DFT results

Th segregant at the N-terminated Ir(111)/TiN(111) coincidence interface, areal solute density 1/1.02 nm⁻², commensurate 16:13 surface cells, θ = 13.9°, ε(TiN) = 0.8%, 0.8%
functional: DFT (PBEsol)
remark: not checked against measurements; an idealized interface, with no sites tried inside the TiN
segregation energy at the most stable site, relative to a substitutional site in bulk Ir (negative = favorable segregation): -5.34 eV

Si at the Σ9 (221)[1-10] symmetric tilt grain boundary in fcc Ir, one solute atom per 0.89 nm²
functional: r2SCAN meta-GGA
remark: this method missed its lab check
segregation energy at the most stable site, relative to a substitutional site in bulk Ir (negative = favorable segregation): -0.71 eV